Calculated properties

crystal; symmetry; case; functional; remark; surface energy [J/m²]; measured
CdZn₃S₄ (cadmium zinc sulfide); P3m1, no. 156; (11-20) surface plane, film thickness 9.8 Å; Stillinger-Weber (force field); -; 1.08; -
potassium tetrathioantimonate (K₃SbS₄); I-43m, no. 217; (001) surface plane, film thickness 19.2 Å; PW91; doubtful: it includes the strain energy of another functional's geometry; 0.27; -
Ti₂CrN₃ (titanium chromium nitride); I4/mmm, no. 139; (110) surface plane, film thickness 4.2 Å; PBE; -; 1.15; -
intermetallic K₂CdZnBi₂; P-6m2, no. 187; (11-20) surface plane, film thickness 9.6 Å; PBE+D4; doubtful: it includes the strain energy of another functional's geometry; 0.38; -
silicon(IV) oxide (SiO₂); Pna2₁, no. 33; (010) surface plane, film thickness 7.1 Å; LDA; doubtful: it includes the strain energy of another functional's geometry; 2.07; SiO2 (amorphous): mean surface energy = 0.259 J/m² (296 K, surface enthalpy, dried precipitated silica gel, heat of solution calorimetry)
NiAs-type PtSn; P6₃/mmc, no. 194; (10-10) surface plane, film thickness 10.7 Å; r²SCAN; -; 0.99; -
Nb₂CN; P3m1, no. 156; (11-20) surface plane, film thickness 9.9 Å; PBE; -; 1.41; -
intermetallic WCu; P4/mmm, no. 123; (110) surface plane, film thickness 14.9 Å; PW91; doubtful: it includes the strain energy of another functional's geometry; 2.45; -
CsZr2As2; I4/mmm; (100) surface, 9.1 Å film; PBE; doubtful: it includes the strain energy of another functional's geometry; 0.88; -
Cd2ZnSeTe2; Imm2; (010) surface, 8.7 Å film; PBEsol; doubtful: it includes the strain energy of another functional's geometry; 0.31; -
β-trisilicon tetranitride; -; (0001) surface plane, film thickness 7.3 Å; PBEsol; -; 2.92; Si3N4 (phase not stated): mean surface energy = 1.8 J/m² (clean powder surface)
La2Pd2Cd; P4/mbm; (101) surface, 3.5 Å film; r²SCAN+rVV10; doubtful: it includes the strain energy of another functional's geometry; 1.22; -